According to r²SCAN+rVV10, the etch step (*O)2SiF2 + Cl2(g) → (*O)SiClF2 + *OCl (Cl2 breaking the Si-O back bond; once the site has reacted with 1 HF) on α-cristobalite SiO2(101) with a surface fluorine density of 4.9 nm⁻² (1.63 nm² cell) has a length of the new Si-Cl bond in the product of 1.99 Å and a length of the new O-Cl bond in the product of 1.69 Å.
At the r²SCAN+rVV10 level, the etch step (*Si)2SiCl2 + Cl(g) → (*Si)SiCl3 + *Si• (Cl• breaking the Si-Si back bond; once the site has reacted with 1 Cl2) on Si0.5Ge0.5(100)-(2×1) with its dimer atoms each bearing one Cl (at a site where one Si atom starts bonded to Cl at 2.04, Cl at 2.06, Si at 2.33, Si at 2.34 Å, 1.22 nm² cell) (remark: includes the strain of a crowded layer; one random arrangement of the alloy; the path was followed in a higher electronic state) shows a length of the new Si-Cl bond in the product of 2.05 Å.